According to RPBE, Pd diffusion along the (10-12)[1-210] symmetric tilt grain boundary in hcp Ru (remark: the same calculation in r2SCAN missed its lab check) has a migration barrier of the Pd_Ru–V_Ru complex in the [12̄10] direction of 2.41 eV and a migration barrier of the Pd_Ru–V_Ru complex in the [101̄1̄] direction of 2.78 eV.